According to a mean-field microkinetic model on r2SCAN+rVV10//rev-vdW-DF2 (worse than guessing on published processes), thermal ALD of ScSi with consecutive ScI3, Si2Cl6 and H2 exposures on Sc/Si-terminated ScSi(010), axis setting c < a < b (doses: 10 Pa for 2 s then 100 Pa for 10 s then 100 Pa for 10 s, with 5 s purges) (remark: this model missed its lab check; the model has no silicide that is richer in Si; some by-products' volatility is assumed; no growth of ScSi, with solid ScCl3 favoured; that may be false, as this functional puts deposition too far uphill) has a net areal density of Sc atoms added per cycle at 100 °C of 0.00 atoms/nm² and a net areal density of Sc atoms added per cycle at 200 °C of 0.00 atoms/nm².